Ti₅Ru₄Cu (P4/m), neutral V_Ru defect, vs. pure elements, 30 atoms/cell
functional: HSE06
remark: doubtful: it includes the strain energy of another functional's geometry
formation enthalpy: 3.36 eV

Mo₃RuFe₈ (P3m1), neutral V_Fe defect (site 4 of 4), vs. pure elements, 36 atoms/cell
functional: MACE-MPA-0 (machine-learned potential)
formation enthalpy: 1.53 eV

AuCu₆Sn₅ (Pm), neutral V_Cu defect (next to 2 Cu and 6 Sn), vs. pure elements, 24 atoms/cell
functional: PBEsol
formation enthalpy: 0.51 eV

CaIrSn₃ (I4mm), neutral Hᵢ defect, vs. pure elements, 25 atoms/cell
functional: PBEsol
formation enthalpy: -0.17 eV